With DFT-PBE, we obtain for BaLaRh (P-3m1, trigonal) a density of 5.20 g/cm³, an energy above competing phases of 156 meV/atom, a cohesive energy of 4.27 eV/atom and a states at Fermi level of 1.12 per eV per atom. Calculations on Cs2NiO2 (Immm, orthorhombic) (no spin) with r2SCAN+rVV10 yield a density of 6.37 g/cm³ and a cohesive energy of 3.55 eV/atom. Calculations on HoMn6GaGe5 (Cmm2) with DFT-r2SCAN yield a density of 7.69 g/cm³, an energy above competing phases of 46 meV/atom and a states at Fermi level of 0.44 per eV per atom. With DFT-r2SCAN, we obtain for SrCdO2 (R-3m, rhombohedral) a density of 6.49 g/cm³, an energy above competing phases of 23 meV/atom and a cohesive energy of 4.24 eV/atom.